Simulation summary

| compound | system | functional | remark | result |
|---|---|---|---|---|
| isolated slab with 6 metal-atom layers built from bulk P21/c HfO2 in the (001) orientation | 2×1 cell, bare, doped with 1 Be for Hf and 1 O vacancy per 53 Å² cell, dopants in the outermost cation layer | LDA on r2SCAN+rVV10 geometries | not checked against measurements | dopant solution energy per Be atom, wurtzite BeO consumed and monoclinic HfO2 released 0.434 eV per Be; E_vac offset change vs. undoped film (dopant-side face − far face) -0.19 eV |
| free-standing (001) slab of polar orthorhombic (Pca21) Hf0.5Zr0.5O2 with 6 cation layers | polar axis c, Hf and Zr in alternate planes, 1×2 cell, with 2 × (OH⁻ added on the positive face and H⁺ added on the negative face), doped with 1 Be for Hf and 1 O vacancy per 53 Å² cell, dopants in the outermost cation layer at the polarization's positive face | LDA on r2SCAN+rVV10 geometries | not checked against measurements; includes a lasting rearrangement of the host | dopant solution energy per Be atom, wurtzite BeO consumed and monoclinic HfO2 released 0.897 eV per Be |